We ran PBE on Pb$_{2}$HfNbS$_{6}$ (Pmm2) (remark: doubtful) and found that its DOS within ~0.2 eV of E$_{F}$ is 0.259 states/eV per atom. When CdZnSnO$_{4}$ (Pmma) is calculated with vdW-DF-cx, the formation energy per atom is -1.6 eV/atom. When CrTaO$_{2}$S$_{2}$ (Cmmm) is calculated with LAK, the calculated band gap is 0.0 eV. When Li2C3 (C2/m) (on the lattice of Li2N3) is calculated with LDA, the DOS within ~0.2 eV of E$_{F}$ is 0.193 states/eV per atom. When GeSi$_{4}$C$_{7}$ (P-6) ([11-20], [1-100] shear strain component = +2.25%) is calculated with HSE06@PBE, the calculated E$_{g}$ (direct) is 0.779 eV. We ran PBEsol on LaFeSi (P4/nmm) (+1% uniaxial strain along [110], other dimensions held) and found that its softest optical mode frequency at q = 0 (negative if unstable) is 95.49 cm⁻¹. When vacancy-ordered double perovskite Rb$_{2}$WCl$_{6}$ (Fm-3m) (ε$_{biax}$ = -3% in the (111) plane) is calculated with revPBE, the DOS within ~0.2 eV of E$_{F}$ is 1.404 states/eV per atom. When K5AgSe3 (P-62m) (-0.75% biaxial strain in the (0001) plane) is calculated with HSE06@PBE, the calculated E$_{g}$ (direct) is 2.001 eV. When PSe (P-3m1) (uniaxial [11-20] strain of +2.25%, laterally clamped) is calculated with LDA, the calculated band gap is 0.0 eV. We ran r2SCAN+D3(BJ) on TiZrS$_{4}$ (P-3m1) (ε$_{biax}$ = +2.4% in the (0001) plane) and found that its lattice constant a is 3.633 Å, its c is 22.73 Å, its crystallographic density D$_{x}$ is 3.417 g cm⁻³, its mean NN distance is 2.513 Å, its shortest center-to-vertex distance in the Zr coordination polyhedron is 2.554 Å and its longest Zr–X distance (X = first-shell neighbor) is 2.555 Å. When Mg$_{4}$S$_{2}$SeTe (P3m1) is calculated with PBE (remark: without LO-TO splitting), the highest Γ-point phonon frequency is 375 cm⁻¹. When GeSi$_{3}$C$_{4}$ (Cm) (ε$_{biax}$ = +2% in the (001) plane) is calculated with PBE, the lattice constant a is 10.08 Å, the unit-cell edge length b is 2.920 Å, the c is 6.658 Å, the crystallographic density D$_{x}$ is 3.624 g cm⁻³, the mean NN distance is 1.820 Å and the shortest center-to-vertex distance in the C coordination polyhedron is 1.521 Å. We ran r²SCAN on SrAuAs (P6$_{3}$/mmc) (remark: without LO-TO splitting) and found that its highest Γ-point phonon frequency is 157 cm⁻¹. When NaSr2SiI (P4mm) (+2.25% shear strain between [100] and [001]) is calculated with HSE06, the calculated band gap is 0.3 eV. When PbZrO$_{3}$ (Amm2) ((001) in-plane biaxial strain of +2.4%, no out-of-plane cell relaxation) is calculated with PET-MAD-S 1.6 (machine-learned potential), the elastic strain energy is 17.33 meV/atom and the average in-plane stress (tensile positive) is 7.488 GPa. We ran SevenNet-0 (machine-learned potential) on BaCo$_{2}$PAs (I4mm) and found that its C44 is 31.02 GPa, its polycrystalline Poisson's ratio ν (Hill average) is 0.337, its v$_{L}$ (polycrystal) is 4.224 km s⁻¹, its speed of sound (shear waves, polycrystal) is 2.096 km s⁻¹ and its Debye temperature from elastic wave velocities is 262.1 K. We ran LAK on Sn$_{2}$CGe (P-4m2) and found that its formation energy per atom is 0.6 eV/atom. When CrMnPSb (P3m1) is calculated with PET-OMat-S (machine-learned potential), the V/N is 16 Å³ per atom. We ran MACE-MPA-0+D3(BJ) (machine-learned potential) on GaB$_{3}$N$_{2}$P$_{2}$ (Pmm2) and found that its V/N is 14 Å³ per atom. When PbZnS$_{2}$ (P3m1) is calculated with revPBE, the formation energy per atom is -0.5 eV/atom. When ZnSiN$_{2}$ (P-6m2) is calculated with WC (remark: doubtful: it includes the strain energy of another functional's geometry), the formation energy per atom is 0.3 eV/atom. When V3NiP4O16 (Pm) is calculated with PBE+U, the maximum local spin moment is 1.900 Bohr magnetons. When Zr$_{2}$VRu$_{3}$Si$_{3}$ (Amm2) is calculated with PET-OMat-S (machine-learned potential), the softest optical mode frequency at q = 0 (negative if unstable) is 103.2 cm⁻¹. We ran HSE06 on rock-salt CsBr (ε$_{biax}$ = -3% in the (001) plane) and found that its calculated E$_{g}$ (direct) is 5.506 eV. Experiment gives unstrained CsBr (CsCl type, Pm-3m) a band gap of 7.3 eV (mostly low-temperature values). When TiSi$_{2}$NbC$_{4}$ (P3m1) is calculated with PBE, the DOS within ~0.2 eV of E$_{F}$ is 0.316 states/eV per atom. When MgSeO$_{4}$ (Cmcm) is calculated with MACE-MPA-0 (machine-learned potential), the V/N is 13 Å³ per atom. We ran PET-OMAD-S (machine-learned potential) on Sn$_{2}$Si$_{3}$Ge$_{5}$ (R3m) (under uniaxial strain of +0.75% in the [0001] direction) and found that its V/N is 24 Å³ per atom. We ran r²SCAN on Hf$_{4}$Al$_{3}$C$_{6}$ (P6$_{3}$/mmc) and found that its crystallographic density D$_{x}$ is 9.286 g cm⁻³, its mean NN distance is 2.146 Å, its lattice constant a is 3.310 Å and its average distance from the Hf site to its 6 nearest neighbors is 2.350 Å. When Sn$_{2}$HfTiO$_{6}$ (Amm2) (under uniaxial strain of -2.4% in the [001] direction) is calculated with PET-MAD-S 1.6 (machine-learned potential), the V/N is 13 Å³ per atom. When TaNbO$_{5}$ (P2$_{1}$/m) ((001) in-plane biaxial strain of +1.6%, no out-of-plane cell relaxation) is calculated with HSE06@PBE, the calculated band gap is 4.2 eV. When GaBN$_{2}$ (P-6m2) is calculated with LDA, the bulk modulus B$_{0}$ is 113 GPa. We ran PET-OMat-S (machine-learned potential) on LiAlTe$_{2}$ (R3m) and found that its V/N is 31 Å³ per atom.